- dissociation of gaseous Rh(O<sub>2</sub>CH) into Rh and O<sub>2</sub>CH: PBE0-D3(BJ)//ωB97X-D3(BJ) (remark: not checked against measurements; a ground state's spin is unsure; an atom's spin-orbit lowering may be too small) BDE(0 K) 3.51 eV
- gas-phase dissociation Bi(vinyl)2 → Bi(vinyl) + C2H3: r2SCAN-D4//ωB97X-D3(BJ) (remark: not checked against measurements) BDE(0 K) 2.04 eV
- the gas-phase dissociation Ru(CO)3(PF3) → Ru(CO)2(PF3) + CO: r2SCAN-D4//ωB97X-D3(BJ) (remark: not checked against measurements) BDE(0 K) 1.94 eV
- reaction Rh(OH)<sub>2</sub>(g) → Rh(OH)(g) + OH(g): B2GP-PLYP-D3(BJ)//ωB97X-D3(BJ) (remark: not checked against measurements) BDE(0 K) 3.30 eV